First-principles data

At the DFT-PBE level, Al2GaN3 in Cm, #8 (Cm ordered phase, 50% dissimilar pairs) shows an E_form of -1.1 eV per atom.
At the DFT (LDA) level, PdNiSn2 in Pmn21 shows an E_form of -0.4 eV per atom.
At the DFT (LDA) level, PtGeNi2Si4 in P2/m, #10 shows an E_form of -0.3 eV per atom.
At the DFT (LDA) level, silicon pyrophosphate in P63/m, #176 shows an E_form of -2.6 eV per atom.
At the WC level, Sr3HfSnO7 in I4mm (remark: doubtful: it includes the strain energy of another functional's geometry) shows an E_form of -2.9 eV per atom.
According to AM05, Pb2W in P6222, #180 has an E_form of 1.1 eV per atom.
At the DFT (LDA) level, Ga3NPAs in P3m1 shows an E_form of -0.2 eV per atom.
At the DFT-PBE level, NiNbSi in P4222, #93 shows an E_form of -0.1 eV per atom.
Experiment gives SiO2 (alpha quartz, P3121) a formation enthalpy of -910.94 kJ/mol. At the DFT-PBEsol level, beta-quartz silica shows an E_form of -2.9 eV per atom.
According to DFT-r2SCAN, MgB2C2 in Pnnm, #58 has an E_form of -0.3 eV per atom.
At the DFT-PBE level, ordered Hf0.5Zr0.5O2 in P21/c, #14 (remark: doubtful: it includes the strain energy of another functional's geometry) shows an E_form of -3.5 eV per atom.
At the PET-MAD-S 1.6 (machine-learned potential) level, Al4N3As in P3m1, #156 (remark: doubtful: it includes the strain energy of another functional's geometry) shows an E_form of -0.8 eV per atom.